First-principles data

## amorphous ternary oxide containing indium and zinc in a mole ratio of 2 to 1, O atom (bonded to 3 In and 1 Zn; 3.20 Å from the defect) at an O vacancy (charge 0; the missing O was bonded to 3 In and 1 Zn; nearest metals In at 1.7 Å, In at 2.2 Å, Zn at 2.3 Å, In at 2.7 Å and Zn at 3.4 Å)
LAK on r²SCAN geometries results
remark: such values missed their lab check; a learned potential made the glass; it may ionize in a larger cell
quadrupole coupling C_Q of ¹⁷O: -2.14 MHz

## amorphous ternary oxide containing gallium and zinc in a mole ratio of 1 to 1, O atom (bonded to 2 Ga and 1 Zn; 2.95 Å from the defect) at an O vacancy holding two H (charge 0; as two H on metals; the missing O was bonded to 1 Ga and 2 Zn; nearest metals Ga at 1.8 Å, Zn at 2.0 Å, Zn at 2.1 Å, Zn at 2.8 Å and Zn at 3.7 Å)
HSE06 on r²SCAN geometries results
remark: such values missed their lab check; a learned potential made the glass; the sign means little, as η is near 1
quadrupole coupling C_Q of ¹⁷O: 5.40 MHz